1. a-InGaZnO₄ at a low density of 5.53 g/cm³, O atom (bonded to 3 In and 1 Ga; to 3 In without the defect; 3.04 Å from the defect) at an O vacancy holding one H (charge +1; as H on metal; the missing O was bonded to 3 Ga and 1 Zn; nearest metals Ga at 2.1 Å, Zn at 2.2 Å, Ga at 2.4 Å, Ga at 2.5 Å and Ga at 3.1 Å): HSE06 on r2SCAN geometries (remark: such values missed their lab check; a learned potential made the glass; the structure isn't a minimum in HSE06) ¹⁷O quadrupolar coupling constant C_Q 2.32 MHz